Simulation summary

| Compound | Space group | System | Functional | Remark | Formation enthalpy [eV] |
|---|---|---|---|---|---|
| YAlSn2 | P4/mmm, tetragonal | neutral Y-on-Sn antisite, 32-site supercell, all Δμ = 0 relative to the elemental phases | TPSS | doubtful: it includes the strain energy of another functional's geometry | -0.11 |
| Ti3Ir | Immm, orthorhombic | neutral Ti vacancy (site 1 of 2), Ti-rich case, periodic cell with 36 atoms | PBEsol | - | 3.46 |
| Nb4AsP3 | Cm, monoclinic | neutral Nb vacancy (site 1 of 8), 32-site supercell, all Δμ = 0 relative to the elemental phases | HSE06 | doubtful: it includes the strain energy of another functional's geometry | 4.90 |
| AgPbSeF | P4/nmm, tetragonal | neutral interstitial Ag, 32-site supercell, all Δμ = 0 relative to the elemental phases | r2SCAN | - | 2.35 |
| Cd2HgSe3 | P21, monoclinic | neutral Hg vacancy, 24-site supercell, all Δμ = 0 relative to the elemental phases | r2SCAN+D3(BJ)-ATM | doubtful: it includes the strain energy of another functional's geometry | 2.71 |
| RuIr3O8 | Immm, orthorhombic | neutral Ru-on-Ir antisite (site 2 of 2), 24-site supercell, all Δμ = 0 relative to the elemental phases | MACE-MPA-0 (machine-learned potential) | - | -0.70 |
| AuCu2Sn3 | P63/mmc | neutral Au-on-Cu antisite, 36-atom cell, from the pure elements | PET-OMat-S (machine-learned potential) | - | -0.29 |
| PdTeSe | P21/m | neutral Se interstitial, 48-atom cell, from the pure elements | optB88-vdW | doubtful: it includes the strain energy of another functional's geometry | 3.00 |
| Zr2TiRuN4 | P21/m, monoclinic | neutral Ti-on-Zr antisite (site 1 of 2), 32-site supercell, all Δμ = 0 relative to the elemental phases | r2SCAN+rVV10 | doubtful: it includes the strain energy of another functional's geometry | 0.11 |
| Ti4AlSiC2 | P-6m2, hexagonal | neutral Ti vacancy (site 1 of 2), 32-site supercell, all Δμ = 0 relative to the elemental phases | WC | doubtful: it includes the strain energy of another functional's geometry | 5.52 |
| U3Au3Sn4 | I-43d, cubic | neutral Sn vacancy, 40-site supercell, all Δμ = 0 relative to the elemental phases | MACE-MPA-0 (machine-learned potential) | not the ground state | 1.71 |
| MgCdZn6O8 | P3m1, trigonal | neutral Cd-on-Zn antisite (site 2 of 2), 32-site supercell, all Δμ = 0 relative to the elemental phases | MACE-MPA-0 (machine-learned potential) | - | 1.14 |
| Ba4BiSe2 | I41/amd, tetragonal | neutral interstitial Bi, 28-site supercell, all Δμ = 0 relative to the elemental phases | AM05 | doubtful: it includes the strain energy of another functional's geometry | -2.23 |
| Ba4PtAg2 | P-1, triclinic | neutral Ba vacancy (next to 3 Ag and 2 Pt), 35-site supercell, all Δμ = 0 relative to the elemental phases | HSE06 | doubtful: it includes the strain energy of another functional's geometry | 2.10 |
| CdZn3Te4 | R3m, rhombohedral | neutral Cu in an interstitial position, 32-site supercell, all Δμ = 0 relative to the elemental phases | r2SCAN+D3(BJ)-ATM+SOC | doubtful: it includes the strain energy of another functional's geometry | 2.22 |
| Ag15In4Bi | P4/mmm, tetragonal | neutral In vacancy (site 1 of 2), 40-site supercell, all Δμ = 0 relative to the elemental phases | mBEEF | doubtful: it includes the strain energy of another functional's geometry | 0.68 |
| Ga2Al3N4P | R3m, rhombohedral | neutral N vacancy (site 2 of 4), 30-site supercell, all Δμ = 0 relative to the elemental phases | r2SCAN | - | 3.37 |
| NaTl3Br4 | Cmmm, orthorhombic | neutral Tl vacancy (site 1 of 2), 32-site supercell, all Δμ = 0 relative to the elemental phases | HSE06 | doubtful: it includes the strain energy of another functional's geometry | 1.98 |
| SnSi4Ge5 | Imm2 | neutral Sn-on-Ge antisite (site 2 of 5), 30-atom cell, from the pure elements | PET-MAD-S 1.6 (machine-learned potential) | - | 0.38 |
| La2Ir3CuAl4 | C222, orthorhombic | neutral Cu-on-Al antisite (site 1 of 3), 30-site supercell, all Δμ = 0 relative to the elemental phases | r2SCAN+SOC | doubtful: it includes the strain energy of another functional's geometry | 1.43 |
| HfZr2TiN4 | C2/m, monoclinic | neutral Ti vacancy, 32-site supercell, all Δμ = 0 relative to the elemental phases | HSE06 | doubtful: it includes the strain energy of another functional's geometry | 2.35 |
| Hf5MoN6 | P-6m2, hexagonal | neutral N vacancy (site 2 of 3), 48-site supercell, all Δμ = 0 relative to the elemental phases | r2SCAN | doubtful | 3.71 |
| HfTaV2Ge2 | P4mm, tetragonal | neutral Ta vacancy, 24-site supercell, all Δμ = 0 relative to the elemental phases | PET-MAD-S 1.6 (machine-learned potential) | - | 2.49 |
| Sr2Ir4GeSb3 | P-4m2 | neutral Ge-on-Ir antisite (site 3 of 3), 30-atom cell, from the pure elements | PBEsol | - | 0.85 |